Computed values

O at an interstitial site in amorphous In-Zn oxide (In:Zn = 5:1 at. ratio), site that forms a peroxide in charge state 0, with one O bonded to In at 2.11 and 2.27 Å and the other to Zn at 2.15 Å and In at 2.23 and 2.23 Å; HISS (remark: a learned potential made the glass; not checked against measurements, and a related check on crystals missed; a single hole may be bound too weakly; one site in one model); correlation energy U including structural relaxation: -1.90 eV
nitrogen incorporated in place of oxygen in a low-density amorphous InGaZnO4 network (mass density 4.75 g/cm³), oxygen site, original nearest neighbors: Ga 1.82 Å, In 2.06 Å, In 2.11 Å; HSE06 (relaxed in HSE06) (remark: a learned potential made the glass; not checked against measurements, and a related check on crystals missed; one site in one model); correlation energy U including structural relaxation: 0.48 eV
N-doped amorphous Ga-Zn-O (one N_O, Ga:Zn = 1:1), oxygen site, original nearest neighbors: Ga 1.80 Å, Zn 1.85 Å, Zn 1.96 Å; r2SCAN meta-GGA (remark: a learned potential made the glass; not checked against measurements, and a related check on crystals missed; a single hole may be bound too weakly; one site in one model); correlation energy U including structural relaxation: 0.70 eV
O vacancy near the amorphous Al2O3/amorphous InGaZn4O7 interface, 2.1 Å from interface 2 in a-Al2O3, coordinated by 3 Al; HSE06 hybrid DFT (remark: one site in one model; a nearby site is lower; a lower state of another sort isn't counted; not converged with the cell's size; a lower structure may be missing; this method missed its lab check); spacing of the (q/q−1) and (q+1/q) charge transition levels, U_eff = ε(q/q−1) − ε(q+1/q), at q = +1: -1.39 eV
interstitial H near the interface of h-BN on monolayer MoS2, 3.6 Å into the h-BN from interface 2, bonded to 1 N at charge +1, bonded to 2 B at charge -1; TASK (remark: one site in one model; includes a wider rearrangement of the stack; not converged with the cell's size; the same calculation in HSE06 missed its lab check); spacing of the (q/q−1) and (q+1/q) charge transition levels, U_eff = ε(q/q−1) − ε(q+1/q), at q = 0: -1.74 eV
molecular O2 interstitial defect in amorphous InZnO (In/Zn = 1/1), site next to a void, relaxing at q = 0 to triplet O2 with no O–metal bonds; HSE06 hybrid DFT (remark: a learned potential made the glass; not checked against measurements, and a related check on crystals missed; one site in one model); correlation energy U including structural relaxation: -0.24 eV
interstitial O in amorphous In-Ga-Zn oxide (In:Ga:Zn = 3:1:2), mean over sites; HSE06 (relaxed in HSE06) (remark: a learned potential made the glass; not checked against measurements, and a related check on crystals missed); correlation energy U including structural relaxation: -0.90 eV
(O2)_i in a-In2O3, cavity-adjacent position occupied in the 0 charge state by spin-triplet O2, with a 2.54 Å In–O bond and the second O uncoordinated by metal; HSE06 hybrid DFT (remark: a learned potential made the glass; not checked against measurements, and a related check on crystals missed; one site in one model); correlation energy U including structural relaxation: 0.51 eV
interstitial C near the interface of SiO2 on 4H-SiC(11-20), 0.9 Å into the amorphous SiO2 from interface 1, bonded to 1 C + 2 Si at charge +2, bonded to 1 C + 2 Si at charge -2; r2SCAN meta-GGA (remark: one site in one model; includes a wider rearrangement of the stack; the defect moves or rebonds away from this site; not converged with the cell's size; the same calculation in HSE06 missed its lab check); spacing of the (q/q−1) and (q+1/q) charge transition levels, U_eff = ε(q/q−1) − ε(q+1/q), at q = -1: 0.65 eV
Ga vacancy near the interface of Al2O3 on GaN(0001), 6.1 Å into the GaN from interface 1 (Ga-face (0001) GaN against Al2O3), site bonded to 4 N; HISS (remark: one site in one model; the same calculation in HSE06 missed its lab check); spacing of the (q/q−1) and (q+1/q) charge transition levels, U_eff = ε(q/q−1) − ε(q+1/q), at q = -1: 0.62 eV; spacing of the (q/q−1) and (q+1/q) charge transition levels, U_eff = ε(q/q−1) − ε(q+1/q), at q = -2: 0.41 eV
H atom in an interstitial position near the boundary between monoclinic HfO2(001) and amorphous SiO2, on the a-SiO2 side, 0.9 Å from interface 1, bonds: 1 O at charge +1, 1 Si at charge -1; HSE06 hybrid DFT (remark: one site in one model; the H stays a proton, with its electrons on the stack's own atoms; this method missed its lab check); spacing of the (q/q−1) and (q+1/q) charge transition levels, U_eff = ε(q/q−1) − ε(q+1/q), at q = 0: -3.14 eV
interstitial H near the pseudomorphic Al0.25Ga0.75N/GaN(0001) interface, 5.0 Å into the Al0.25Ga0.75N from interface 1, the Ga face, (0001), of GaN against Al0.25Ga0.75N, bonded to 1 Ga + 1 N at charge +1, bonded to 1 Al + 2 Ga at charge -1; TASK (remark: one site in one model; the same calculation in HSE06 missed its lab check); spacing of the (q/q−1) and (q+1/q) charge transition levels, U_eff = ε(q/q−1) − ε(q+1/q), at q = 0: -1.96 eV
interstitial O in a non-crystalline In-Ga-Zn mixed oxide (In:Ga:Zn = 1:3:2 by moles of metal), where the defect of charge 0 is a peroxide species, each O coordinated to Ga and In, the first at 1.89 and 2.13 Å, the second at 1.93 and 2.55 Å, respectively; DD-PBE0 (remark: a learned potential made the glass; not checked against measurements, and a related check on crystals missed; a single hole may be bound too weakly; one site in one model); correlation energy U including structural relaxation: -1.09 eV
interstitial H near the interface of amorphous ZrO2 on amorphous Al2O3, 1.7 Å into the amorphous Al2O3 from interface 1, bonded to 1 O at charge +1, bonded to 1 Al at charge -1; r2SCAN meta-GGA (remark: one site in one model; the H stays a proton, with its electrons on the stack's own atoms; the same calculation in HSE06 missed its lab check); spacing of the (q/q−1) and (q+1/q) charge transition levels, U_eff = ε(q/q−1) − ε(q+1/q), at q = 0: -1.52 eV
O at an interstitial site in amorphous Ga-Zn oxide (Ga:Zn = 5:1 at. ratio), at the position where it settles into a peroxide moiety at charge 0, one O bridging Ga atoms at 1.94 and 2.03 Å, the other bridging Ga atoms at 1.91 and 2.08 Å; r2SCAN meta-GGA (remark: a learned potential made the glass; not checked against measurements, and a related check on crystals missed; a single hole may be bound too weakly; one site in one model; a lower form of another sort isn't counted); correlation energy U including structural relaxation: -0.54 eV
interstitial O in a non-crystalline In-Ga-Zn mixed oxide (In:Ga:Zn = 5:1:3 by moles of metal), at a site where it rests at charge 0 as a peroxide ion, with O bonded to Ga at 1.92 Å, In at 2.46 Å, In at 2.61 Å, and O bonded to Zn at 2.11 Å, In at 2.15 Å; HISS (remark: a learned potential made the glass; not checked against measurements, and a related check on crystals missed; a single hole may be bound too weakly; one site in one model); correlation energy U including structural relaxation: -0.16 eV
peroxide center from intrinsic hole trapping (q = +2) in amorphous indium-gallium-zinc oxide with a metal atom ratio of 2:1:2, on atoms within a few Å of an O site at the top of the valence band, originally bonded to Zn at 1.91 Å, Zn at 1.95 Å, In at 2.04 Å, Zn at 2.22 Å; DD-PBE0 (remark: a learned potential made the glass; not checked against measurements, and a related check on crystals missed; a single hole may be bound too weakly; one site in one model); correlation energy U including structural relaxation: -0.39 eV
N-doped amorphous In-Zn-O (one N_O, In:Zn = 2:1), O site originally coordinated by three In at 2.11, 2.14 and 2.16 Å and one Zn at 2.39 Å; HSE06 (relaxed in HSE06) (remark: a learned potential made the glass; not checked against measurements, and a related check on crystals missed; one site in one model); correlation energy U including structural relaxation: 0.31 eV
N_O in amorphous In-Ga-Zn-O (In:Ga:Zn = 1:1:2), O site originally coordinated by two Ga at 1.80 and 1.88 Å and one Zn at 1.96 Å; HISS (remark: a learned potential made the glass; not checked against measurements, and a related check on crystals missed; a single hole may be bound too weakly; one site in one model); correlation energy U including structural relaxation: 0.94 eV
near-interface H interstitial in the o-Hf0.5Zr0.5O2(100)/a-SiO2 stack, 2.8 Å deep in the amorphous SiO2 measured from interface #2, number of bonds: 1 to O for charge +1 e, 1 to Si and 1 to Zr for charge -1 e; HISS (remark: one site in one model; its depth differs with its charge; the same calculation in HSE06 missed its lab check); spacing of the (q/q−1) and (q+1/q) charge transition levels, U_eff = ε(q/q−1) − ε(q+1/q), at q = 0: -2.68 eV
molecular O2 interstitial defect in amorphous InGaO (In/Ga = 1/2), cavity-adjacent site, triplet η¹-O2 on Ga when q = 0, r(Ga–O) = 2.26 Å, terminal O not metal-coordinated; r2SCAN meta-GGA (remark: a learned potential made the glass; not checked against measurements, and a related check on crystals missed; one site in one model); correlation energy U including structural relaxation: 0.78 eV
an N vacancy near the interface of Si4O5N2 on Si(001), 1.0 Å into the amorphous Si4O5N2 from interface 2, at a site bonded to 3 Si; TASK (remark: one site in one model; the defect moves or rebonds away from this site; the same calculation in HSE06 missed its lab check); spacing of the (q/q−1) and (q+1/q) charge transition levels, U_eff = ε(q/q−1) − ε(q+1/q), at q = 0: 0.92 eV
interstitial O in a non-crystalline In-Ga-Zn mixed oxide (In:Ga:Zn = 1:1:4 by moles of metal), at a site where it rests at charge 0 as a peroxide ion, with O bonded to Zn at 1.94 Å, Zn at 2.02 Å, Zn at 2.26 Å, and O bonded to In at 2.11 Å, In at 2.19 Å; HSE06 hybrid DFT (remark: a learned potential made the glass; not checked against measurements, and a related check on crystals missed; a single hole may be bound too weakly; one site in one model); correlation energy U including structural relaxation: -1.66 eV
dangling O bond (O bonded to only one Hf) near the amorphous HfO2/single-layer WS2 interface, d_int = 2.0 Å (in a-HfO2, from interface #1); TASK (remark: one site in one model; the same calculation in HSE06 missed its lab check); spacing of the (q/q−1) and (q+1/q) charge transition levels, U_eff = ε(q/q−1) − ε(q+1/q), at q = 0: 0.24 eV
interstitial O near the interface of HfO2/SiO2 on Si(001), 0.6 Å into the Si from interface 1, the upper (001) face of Si against SiO2, bonded to 2 Si at charge 0, bonded to 2 Si at charge -2; HISS (remark: one site in one model; not converged with the cell's size; the same calculation in HSE06 missed its lab check); spacing of the (q/q−1) and (q+1/q) charge transition levels, U_eff = ε(q/q−1) − ε(q+1/q), at q = -1: -3.79 eV
interstitial O atom in the vicinity of the a-HfO2/a-InGaZn4O7 interface, 1.2 Å deep in the amorphous HfO2 measured from interface #1, number of bonds: 2 to O for charge +2 e, 2 to Hf and 1 to Zn for charge -2 e; HSE06 hybrid DFT (remark: one site in one model; includes a wider rearrangement of the stack; the defect moves or rebonds away from this site; this method missed its lab check); spacing of the (q/q−1) and (q+1/q) charge transition levels, U_eff = ε(q/q−1) − ε(q+1/q), at q = -1: -0.49 eV
O2 molecule at an interstitial site in amorphous InGaZnO with an In:Ga:Zn ratio of 3:1:1, site next to a void, relaxing at q = 0 to triplet O2 with no O–metal bonds; DD-PBE0 (remark: a learned potential made the glass; not checked against measurements, and a related check on crystals missed; one site in one model); correlation energy U including structural relaxation: 0.06 eV
V_Si near the HfO2/Si(001) interface, at a depth of 1.7 Å in the Si from interface 1, between its upper (001) surface and HfO2, site bound to 4 Si; HSE06 hybrid DFT (remark: one site in one model; includes a wider rearrangement of the stack; not converged with the cell's size; this method missed its lab check); spacing of the (q/q−1) and (q+1/q) charge transition levels, U_eff = ε(q/q−1) − ε(q+1/q), at q = +1: 1.27 eV; spacing of the (q/q−1) and (q+1/q) charge transition levels, U_eff = ε(q/q−1) − ε(q+1/q), at q = 0: -0.66 eV
N_O in amorphous In-Ga-Zn-O (In:Ga:Zn = 2:1:1), O site originally coordinated by four In atoms at 2.10, 2.17, 2.19 and 2.38 Å; HISS (remark: a learned potential made the glass; not checked against measurements, and a related check on crystals missed; a single hole may be bound too weakly; one site in one model; includes a lasting rearrangement of the glass); correlation energy U including structural relaxation: 0.07 eV
N on O's site in amorphous In-Ga-Zn oxide (In:Ga:Zn = 10:1:1), at an O site originally bonded to Ga at 1.87 Å, In at 2.19 Å, In at 2.31 Å; HSE06 (relaxed in HSE06) (remark: a learned potential made the glass; not checked against measurements, and a related check on crystals missed; one site in one model); correlation energy U including structural relaxation: 0.60 eV
O vacancy near the amorphous HfO2/amorphous Al2O3 interface, z = 0.5 Å into a-Al2O3 (z = 0 at interface 2), bonding neighbors: 2 Al, 1 Hf; r2SCAN meta-GGA (remark: one site in one model; the same calculation in HSE06 missed its lab check); spacing of the (q/q−1) and (q+1/q) charge transition levels, U_eff = ε(q/q−1) − ε(q+1/q), at q = 0: 2.03 eV; spacing of the (q/q−1) and (q+1/q) charge transition levels, U_eff = ε(q/q−1) − ε(q+1/q), at q = -1: -0.10 eV
N_O in amorphous In-Ga-Zn-O (In:Ga:Zn = 2:2:1), fourfold O site in the pristine host, with Ga at 1.93 Å, In at 2.09 and 2.15 Å, and Zn at 2.15 Å; HISS (remark: a learned potential made the glass; not checked against measurements, and a related check on crystals missed; a single hole may be bound too weakly; one site in one model); correlation energy U including structural relaxation: 0.18 eV